{"formula": "Ru(0001), with a full layer of H in fcc hollows", "case": "intact adsorbed 3-hexyne, coverage 0.99 per nm²", "xc": "r2SCAN on r2SCAN+rVV10 geometries", "remark": "at best metastable, as a reacted form is lower; a bond of the surface opens", "electron work function (EWF) with adsorbate [eV]": 4.13}
{"formula": "bare RuAl (110) substrate", "case": "intact adsorbed Ti(OMe)4, at a coverage of 1.00/nm²", "xc": "r2SCAN on r2SCAN+rVV10 geometries", "electron work function (EWF) with adsorbate [eV]": 3.83}
{"formula": "Ir(111) with one fcc-bound O atom per four top-layer Ir atoms (2×2 periodicity)", "case": "intact adsorbed HfCp(NMe2)3, at a coverage of 0.98/nm²", "xc": "r2SCAN on r2SCAN+rVV10 geometries", "electron work function (EWF) with adsorbate [eV]": 4.09}
{"formula": "adsorbate-free Mo(110)", "case": "intact adsorbed acetone, at a coverage of 0.89/nm²", "xc": "r2SCAN on r2SCAN+rVV10 geometries", "electron work function (EWF) with adsorbate [eV]": 4.08}